Computed values

compound, space group, system, method, remark, result
interstitially incorporated Rh in amorphous As2Se3, -, "charge state q = 0, arithmetic mean over cells", r²SCAN, a learned potential made the glass, Bader charge of Rh (at the transition state of migration) 0.14 e; net spin moment (at the transition state of migration) 1 μB; distance from Rh to its nearest atom (at the transition state of migration) 2.38 Å; strain energy of the glass (at the transition state of migration) 1.83 eV
substitutional Sn at a top-layer Al site of the Al-terminated NiAl(100) surface, -, -, rev-vdW-DF2, -, height of Sn above the clean surface's top atoms 0.70 Å; displacement of Sn from the lattice site 0.70 Å; distance from Sn to the nearest Ni 2.87 Å; distance from Sn to the nearest Al 2.99 Å; Bader charge of Sn -0.01 e; largest displacement of a host atom 0.04 Å
cobalt monosilicide, P213, "interstitial S (S(i)) diffusion, highest-energy TS for 3D migration, S coordination: 3 Co + 3 Si", r²SCAN, -, Bader charge of S -1.27 e; Bader volume of S 12.9 Å³
single Ti adatom on bare C54-TiSi2(001), -, adsorbate–surface reactions permitted, PBEsol, "the same calculation in r2SCAN+rVV10 missed its lab check; may include a change of the surface itself; it reacts with the surface, and a lower structure may well be missing; the thin slab distorts; the surface is metastable, as it has a lower form", binding energy against the free atom (positive if bound) 7.39 eV
(0001)-oriented β-Si3N4 with 6.0 NH2 and 6.0 NH surface species per nm², -, "band of the symmetric N-H stretch of weakly hydrogen-bonded NH2 bonded to Hf and Si (one mode per cell) at the reacting site before the step N-HfCl2(NH2)* + NH3 → N-HfCl(NH2)2* + HCl (earlier: HfCl4 binds at N-H and loses Cl as HCl, then NH3 replaces the grafted group's Cl with NH2, releasing HCl), cell area 1.5 nm²", r²SCAN+rVV10, such values missed their lab check in r2SCAN+rVV10, harmonic wavenumber 3484 cm-1; harmonic wavenumber with D in place of H 2520 cm-1
α-gallium nitride, -, "Si incorporated on the N sublattice, neutral spin-1/2 defects at 1×10²⁰ cm⁻³, direction-averaged", HSE06 (partly with r²SCAN force constants) + T-matrix and Boltzmann transport, "the same calculation in r2SCAN missed its lab check; leaves out scattering by the defect's spin or reorientation; the change in the bonds probably reaches beyond the atoms calculated; from a small supercell, whose images affect the defect strongly", lattice thermal conductivity at 300 K (with only the defect's mass change) 233 W/(m K); lattice thermal conductivity at 300 K (with only the defect's force-constant change) 74.3 W/(m K)
"monoclinic HfO2 of space group P21/c doped with La (3.12% of cation sites) and Y (3.12% of cation sites), compensated by vacancies on 1.56% of O sites", -, "zero stress, one Hf30LaYO63 special quasirandom structure (SQS)", PBEsol, not checked against measurements, shortest edge of the pseudocubic cell 5.119 Å; middle edge of the pseudocubic cell 5.201 Å; longest edge of the pseudocubic cell 5.290 Å
bare a-Al2O3 surface, -, "intact adsorbed InMe3, 0.90 nm⁻² coverage", r²SCAN on r²SCAN+rVV10 geometries, "one small patch, and a learned potential made the glass; partly dissociated, with a bond stretched by over 18%; at best metastable, as a reacted form is lower", shift of the vacuum level by the adsorbate (relative to the adsorbate-free surface) -0.70 eV